r²SCAN+D4, averaged at 300 K run on YOBr in P4/nmm finished: avg. mh* = 1.65 m_0